Simulation summary

[DFT (r2SCAN)] film of In on InGaP2 (001): interface energy = 0.420 J/m2
[r²SCAN+rVV10] CuGaO2 (11-20)/TcP3 (100) interface: work of interfacial separation = 1.46 J/m2, minimum distance across the interface d_min = 2.21 angstrom, interface dipole (ID) = -0.150 eV